Computed values

[GGA-PBEsol] Rb2K2HgP2 (rubidium potassium mercury phosphide) (R-3m): min. optical phonon freq. at Γ (imag. as negative) = 43.41 1/cm
[WC] intermetallic ScPt6Ag (P4/mmm): theoretical electronic band gap = 0.00 eV
[GGA-PBEsol] intermetallic Hf3Ta2Co2 (C2/m), P = 4 GPa: density of states within about 0.2 eV of the Fermi energy = 0.788 states/eV per atom
[Stillinger-Weber (force field)] Cd7ZnSeTe7 (R3m): polycrystalline shear modulus in the Voigt-Reuss-Hill approximation = 20.94 GPa, E_VRH = 54.45 GPa, c11 = 77.17 GPa, c12 = 32.07 GPa, c13 = 28.46 GPa, c33 = 76.57 GPa
[MGGAC] CeCu2BiO2Se2 (P4mm): density of states within about 0.2 eV of the Fermi energy = 0.694 states/eV per atom, spin polarization around the Fermi energy = 97.61 %, largest local spin magnetic moment μ_spin = 0.993 μ_B
[r2SCAN+SOC] intermetallic V4Pd (Fmmm) (remark: doubtful: it includes the strain energy of another functional's geometry): formation energy per atom = -0.10 eV per atom
[DFT-LDA] intermetallic Mn3Al5 (P4/mmm): V/N = 12.5 Å^3/atom
[HSE06+D3] C2H6Cl5SeTa (Cmc21), +1% biaxial strain parallel to (001): theoretical minimum direct band gap = 3.332 eV, hole eff. mass (directional harmonic avg.) = 5.380 m0
[GGA-PBEsol] ZrCoAs (zirconium cobalt arsenide) (P4/nmm): V/N = 17.3 Å^3/atom
[r²SCAN] NbWC2 (niobium tungsten carbide) (Pmm2), uniaxial strain ε = +1% along [100]: density of states within about 0.4 eV of the Fermi energy = 0.500 states/eV per atom, elastic strain energy = 2.468 meV per atom, applied uniaxial stress (σ > 0 for tension) = 7.413 GPa
[r2SCAN+rVV10] MoBr4 (molybdenum(IV) bromide) (C2/m), uniaxial strain ε = +1.6% along [001]: lattice parameter a = 12.20 Å, cell parameter along the b axis = 6.926 Å, unit-cell edge length c = 8.744 Å, theoretical density = 5.057 g/cm³, average distance from each atom to its closest neighbor = 2.506 Å, minimum first-shell coordination distance d_min of Br = 2.459 Å
[SevenNet-l3i5 (machine-learned potential)] LiNbO3-type zinc metagermanate, P = 4.5 GPa: V/N = 9.7 Å^3/atom
[GGA-PBEsol] intermetallic Y2Ru3Ag (R-3m): density of states within about 0.2 eV of the Fermi energy = 1.094 states/eV per atom
[rVV10] C6H2F4O2 (P21/c): electron band mass = 0.61 m0
[r²SCAN] CoPtPd2 (Pmmm) (remark: without LO-TO splitting): ω_max(Γ) = 226 1/cm
[GGA-PBEsol] intermetallic Hf2VPb (P4/mmm) (remark: doubtful: two programs disagree under PBEsol): n(589 nm) = 3.790, k at 589 nm = 2.577
[AM05] β-mercury(II) sulfide (F-43m), uniaxial strain ε = +2.4% along [110]: elastic strain energy = 2.043 meV per atom, applied uniaxial stress (σ > 0 for tension) = 1.055 GPa
[r2SCAN+D3(BJ)] C4H5N3S (P-1): formation energy per atom = -0.04 eV per atom
[PBEsol+SOC] VTe2 (Pnnm) (remark: not the ground state): magnetic moment = 0.00 μB/atom
[HSE] MgHgZn8Se6Te4 (C2): theoretical electronic band gap = 1.70 eV
[SevenNet-l3i5 (machine-learned potential)] L11 PtCu (R-3m): polycrystalline shear modulus in the Voigt-Reuss-Hill approximation = 57.16 GPa, E_VRH = 155.3 GPa, c11 = 289.7 GPa, c12 = 151.4 GPa, c13 = 116.8 GPa, c33 = 296.4 GPa
[GGA-PBEsol] Zr2TiCN2 (P3m1): formation energy per atom = -1.61 eV per atom
[GGA-PBEsol] Cu4Zr2Te5S (Cm): formation energy per atom = -0.58 eV per atom
[vdW-DF-C09] LuIBr (P21/m): theoretical electronic band gap = 0.00 eV